First-principles data

When tetragonal GaNaSi2Te6 (I4/mcm, tetragonal) is calculated with a learned potential, on slabs that it relaxed and DFT didn't, the ⟨γ⟩_Wulff (MLIP-relaxed slabs, not DFT-relaxed) is 0.25 J/m2, the percentage area of the dominant form in the equilibrium habit, from slabs optimised with a machine-learned interatomic potential and not DFT is 34 %, the equilibrium morphology flatness from MLFF-optimised slabs without DFT re-optimisation is 1, the Wulff shape elongation (MLIP-relaxed slabs, no DFT relaxation) is 3.15 and the Wulff shape sphericity (MLIP-relaxed slabs, no DFT relaxation) is 0.81.

We ran hybrid DFT (HSE06) on tetragonal La2O5Re (I4/m, tetragonal) and found that its theoretical Eg^dir is 2.13 eV.